Simulation summary

formula  symmetry  functional  remark  result
Ca2CoSi  Fmm2  r2SCAN+rVV10  -  resistivity times mean free path along worst axis 78.8 ×10⁻¹⁶ Ω m²
Ba2NbMoN5  Cmc2_1  DFT (r2SCAN)  -  elastic constant (C11) 214 GPa; elastic constant (C12) 67.6 GPa; elastic constant (C13) 40.8 GPa; elastic constant (C22) 110 GPa; elastic constant (C23) 83.9 GPa; elastic constant (C33) 113 GPa
Zr2MnIr4Si3  P-4m2  DFT (r2SCAN)  -  electrons per atom (filled shells, Zr 4d) 2.9; band centre from the Fermi level (filled shells, Zr 4d) -2.45 eV; electrons per atom (filled shells, Mn 3d) 5.7; band centre from the Fermi level (filled shells, Mn 3d) -2.67 eV; electrons per atom (filled shells, Ir 5d) 8.1; band centre from the Fermi level (filled shells, Ir 5d) -3.65 eV
Na3Er2TmTe6  C2/m  hybrid DFT (HSE06)  4f levels left out  calculated least direct gap 2.53 eV; calculated band gap with spin-orbit coupling 1.51 eV; calculated least direct gap with spin-orbit coupling 2.39 eV
Sc2Fe2In  C2/m  DFT (r2SCAN)  -  absorption of a small sphere in water (400 to 700 nm) 15 μm²/μm³; absorption of a small sphere in water (700 to 1350 nm) 5.2 μm²/μm³
NiCuAs  P4/nmm  DFT (r2SCAN)  -  unscreened plasma energy of free electrons 5.51 eV; least unscreened plasma energy over polarisations 5.22 eV; lowest plasmon 17.46 eV; plasmonic quality −ε1/ε2 at 633 nm 0.28; sunlight absorbed by an opaque piece 41 %; daylight through a 10 nm film 34 %
CaHf2ZrN4  Imma  DFT (r2SCAN)  -  wavelength (dip in reflectance) 480 nm; reflectance (dip in reflectance) 4 %
La2YScSb4  P2/m  r2SCAN+rVV10  -  electrons per atom (filled shells, La 5d) 2.0; electrons per atom (filled shells, La 4f) 0.2; band centre from the Fermi level (filled shells, La 4f) -1.36 eV; electrons per atom (filled shells, Y 4d) 2.0; electrons per atom (filled shells, Sc 3d) 1.7; band centre from the Fermi level (filled shells, Sc 3d) -1.76 eV
BaZn(SeO3)2  P2_1/c  r2SCAN shifted to the HSE06 gap  -  refractive index at 589 nm (along b) 1.81; refractive index at 589 nm (at 10° from c) 1.83; refractive index at 589 nm (at 23° from a) 1.86
Ti5NbIn4  P4/mmm  DFT (r2SCAN)  -  electrons per atom (filled shells, In 5p) 2.4; band centre from the Fermi level (filled shells, In 5p) -2.91 eV
Sr3V5O12  I41/acd  r2SCAN+U  -  effective density of valence states at 300 K 5.8e+20 per cm³; distance to the next valence band of its spin 0.00 eV
TlInF2  P4mm  r2SCAN shifted to the HSE06 gap with spin–orbit coupling  -  refractive index at 589 nm (across c) 3.20; refractive index at 589 nm (along c) 2.52
K4SnO4  P-1  DFT (r2SCAN)  -  electrons per atom (filled shells, O 2p) 5.2; band centre from the valence band top (filled shells, O 2p) -0.74 eV
NiAuSn  Pnma  DFT (r2SCAN)  -  calculated band gap with spin-orbit coupling 0.00 eV
Ba4HfO6  R-3c  DFT (r2SCAN)  -  bulk over shear modulus 2.12; longitudinal sound speed 4.48 km/s; transverse sound speed 2.41 km/s; mean sound speed 2.69 km/s; Debye temperature 304 K; minimum lattice thermal conductivity 0.75 W/(m K)
Hf2Zr3N4  P-3m1  DFT (r2SCAN)  -  mean Bader charge (Hf) 2.13 e; mean Bader charge (N) -1.97 e
C15H8N2OS  P2_1  r2SCAN+rVV10  -  quadrupole coupling size (S) 26.0 MHz; highest NQR line (S) 13.8 MHz
TcAlGe  I4mm  DFT (r2SCAN)  -  bulk modulus 189 GPa
YNpGe2O8  I-4m2  r2SCAN shifted to the HSE06 gap  -  refractive index at long wavelengths 2.02; electronic permittivity 4.09; refractive index at 589 nm 2.11; birefringence at long wavelengths 0.053; birefringence at 589 nm 0.047; onset of direct absorption at 1 per μm 2.65 eV
BaRhIn3  Cmmm  DFT (r2SCAN)  -  interband ε2 (0.5 eV) 51; interband ε2 (0.75 eV) 42; interband ε2 (1 eV) 36; interband ε2 (1.25 eV) 27; interband ε2 (1.5 eV) 20; interband ε2 (2 eV) 14
Ba2Gd2Si4O13  C2/c  DFT (r2SCAN)  -  hole mass (along b) 6.3 m_e; hole mass (along a) 8.7 m_e
NaMg2AlF8  Cmmm  r2SCAN shifted to the HSE06 gap  -  onset of direct absorption at 1 per μm 9.40 eV; calculated onset above band gap 0.12 eV; onset of direct absorption at 10 per μm 10.34 eV; direct absorption at 589 nm 0.00 per μm; efficiency of an ideal solar cell 0.5 μm thick by direct absorption 0.0 %
CuAg3In  P-1  DFT (r2SCAN)  -  nearest neighbours (Cu–Ag) 2.69 Å; nearest neighbours (Cu–In) 2.70 Å
ZrPd5Au6  Cmmm  DFT (r2SCAN)  -  states at the Fermi level 0.41 per eV per atom
YZrCu  Cmcm  DFT (r2SCAN)  -  field gradient Vzz (Y) 5.30 ×10²¹ V/m²; field gradient's asymmetry (Y) 0.04; field gradient Vzz (Zr) -2.35 ×10²¹ V/m²; field gradient's asymmetry (Zr) 0.99; quadrupole coupling size (Zr) 10.0 MHz; highest NQR line (Zr) 2.65 MHz
ZnSnAsP  Cc  hybrid DFT (HSE06)  -  calculated least direct gap 1.14 eV; calculated band gap with spin-orbit coupling 1.09 eV; calculated least direct gap with spin-orbit coupling 1.09 eV
Li3SrOsN3  R-3  DFT (r2SCAN)  -  electron mass (in the ab plane) 1.9 m_e; electron mass (along c) 2.4 m_e
SiCl4  P2_1/c  r2SCAN+rVV10  -  electron density of states mass 0.73 m_e; effective density of conduction states at 300 K 1.6e+19 per cm³; distance to the next conduction band 0.31 eV; hole mass 7.7 m_e; hole density of states mass 7.4 m_e; effective density of valence states at 300 K 5.1e+20 per cm³
Ca3Ga4Ge2  C2/m  DFT (r2SCAN)  -  elastic constant (C11) 90.3 GPa; elastic constant (C12) 28.7 GPa; elastic constant (C13) 31.0 GPa; elastic constant (C22) 150 GPa; elastic constant (C23) 28.2 GPa; elastic constant (C33) 114 GPa
C22H18Cl4O4  C2/m  hybrid DFT (HSE06)  -  calculated band gap 0.72 eV
C6H10AuCl  P4_1  r2SCAN+rVV10  -  energy above hull 158 meV/atom; cohesive energy 4.23 eV/atom; density 2.78 g/cm³; formation energy with spin-orbit coupling -0.071 eV/atom
Pt12Zn3Ga  P4/mmm  DFT (r2SCAN)  -  electrons per atom (filled shells, Pt 5d) 9.0; band centre from the Fermi level (filled shells, Pt 5d) -3.37 eV; electrons per atom (filled shells, Zn 3d) 10; band centre from the Fermi level (filled shells, Zn 3d) -7.08 eV; electrons per atom (filled shells, Ga 4s) 1.3; band centre from the Fermi level (filled shells, Ga 4s) -6.85 eV